Calculated properties

Q: What does DFT (r2SCAN) give for a (100) slab of Tc3W2 [#136]?
A: The work function Φ is 4.5 eV.

Q: What does DFT (r2SCAN) give for a (01-12) slab of Ru2Mo2Ti3 [#166]?
A: The work function Φ is 3.4 eV.

Task: estimate the DFT (r2SCAN) result for a (10-2) slab of V6Sc4C9 [#12].
Answer: work function Φ 3.9 eV

Q: What does DFT (r2SCAN) give for a (0001) slab of Zr11N12 [#166]?
A: The work function Φ is 6.5 eV.

Task: estimate the DFT (r2SCAN) result for a (101) slab of OsWSc [#74].
Answer: work function Φ 3.0 eV

Q: What does DFT (r2SCAN) give for the (100) surface of Fe3Ni [Cmmm]?
A: The work function Φ is 4.1 eV.

Q: What does DFT (r2SCAN) give for a (101) slab of Re5Ge3 [#140]?
A: The work function Φ is 4.7 eV.

Q: What does DFT-PBEsol give for the (11-20) surface of LaNi2Ir3 [P6/mmm] (no spin)?
A: The work function Φ is 4.3 eV.

Task: estimate the DFT (r2SCAN) result for the (0001) surface of Ag2GaAl2C [P-3m1].
Answer: work function Φ 4.2 eV

Q: What does DFT (r2SCAN) give for a (213) slab of Cu2MgSi2 [#139]?
A: The work function Φ is 4.4 eV.

Task: estimate the DFT (r2SCAN) result for a (11-23) slab of Hf6N [#148].
Answer: work function Φ 4.0 eV

Task: estimate the DFT (r2SCAN) result for the (0001) surface of Rh15Pt8Sn5 [R-3m].
Answer: work function Φ 5.0 eV